Calculated properties

[vdW-DF3-opt2] tetragonal Nb3 Se2 in I4/mmm, tetragonal: ΔE_f = -0.6 eV atom⁻¹
[r2SCAN] orthorhombic B1 Zr2 in Cmcm, orthorhombic: ΔE_f = -0.5 eV atom⁻¹
[HSE06] rhombohedral I12 La6 Na1 Os1 in R-3, rhombohedral: ΔE_f = -1.6 eV atom⁻¹
[r2SCAN+rVV10] tetragonal Ga2 S1 Si1 in P-4m2, tetragonal: ΔE_f = -0.3 eV atom⁻¹
[r2SCAN] cubic Mg1 O1 Sc3 in Pm-3m, cubic: ΔE_f = -1.3 eV atom⁻¹
[HSE06] orthorhombic Bi4 Ca1 O9 in Cmc2_1, orthorhombic: ΔE_f = -1.2 eV atom⁻¹
[r2SCAN] MgHg2Te3 in Imm2: ΔE_f = -0.5 eV atom⁻¹
[HSE06] rhombohedral Mg3 Mo1 O6 in R-3, rhombohedral: ΔE_f = -2.4 eV atom⁻¹